Simulation summary

Within rVV10, BaSrIr2O6 (P3m1) is found to have an enthalpy of formation of -1.78 eV per atom.

The (0001) face of gallium monophosphide (GaP) (R-3m, No. 166) (19.1 Å thick film) was studied in hybrid DFT (HSE06), where its computed bandgap equals 0.00 eV. Experimentally, bulk GaP (phase not stated) has a band gap of 2.34 eV (indirect, valence band top at zone centre to X).

Within hybrid DFT (HSE06), the (1 0 0) face of Sc2Te (C2/m, No. 12) (15.0 Å thick film) (remark: doubtful: it includes the strain energy of another functional's geometry) is found to have a surface energy σ of 0.59 J m-2.

Within r2SCAN+SOC, Hf4SbAsP2 (P-6m2, No. 187) (remark: doubtful: it includes the strain energy of another functional's geometry) is found to have an enthalpy of formation of -1.23 eV per atom.